First-principles data

| Compound | Space group | Functional | Largest on-site spin moment [Bohr magnetons] |
|---|---|---|---|
| Na3SbFe2O6 | C2/m | r²SCAN | 3.640 |
| La3Mn2O7 | Cmcm | PBE+U | 4.280 |
| GdNiSi3 | P2/m | PBE+U | 6.900 |
| Rh3O4 | Fd-3m | r²SCAN | 1.925 |